When Ga on the Hf site complexed with Ti on the Hf site in ZrHfO4 (#7) (polar orthorhombic phase, Hf and Zr in alternate (001) planes, charge 0, spin 1/2, about C1 symmetry, nucleus: Zr with 7 O at 2.03 to 2.29 Å, 3.53 Å from the atom with the most spin) is calculated with PBEsol on HSE06 geometries (remark: hardly checked against measurements for such a metal; a lower, rearranged state exists; the isotropic part is numerically unsure by about 3 MHz; the isotropic part lacks core polarization), the ⁹¹Zr isotropic hyperfine coupling constant is 4.67 MHz.
When Al on Zr's site next to F on O's site in monoclinic ZrO2 (P21/c) (charge +1, spin 1/2, on the O site with 3 Zr at a mean 2.09 Å, about C1 symmetry, nucleus: Zr with 7 O at 2.03 to 2.32 Å, 2.13 Å from the atom with the most spin) is calculated with r2SCAN on HSE06 geometries (remark: a lower, rearranged state exists; the isotropic part is numerically unsure by about 3 MHz; the isotropic part lacks core polarization; in a test radical the isotropic part was over 25% off the all-electron value), the ⁹¹Zr isotropic hyperfine coupling constant is 12.0 MHz.
When F on the O site complexed with N on the O site in zircon (ZrSiO4) (charge +1, spin 1/2, about Cs symmetry, nucleus: Zr with 6 O at 2.05 to 2.25 Å, 1 N at 2.30 Å and 1 F at 2.34 Å, 2.3 Å from the atom with the most spin) is calculated with HSE06 hybrid DFT (remark: the isotropic part is numerically unsure by about 3 MHz; the isotropic part lacks core polarization), the ⁹¹Zr isotropic hyperfine coupling constant is 8.57 MHz.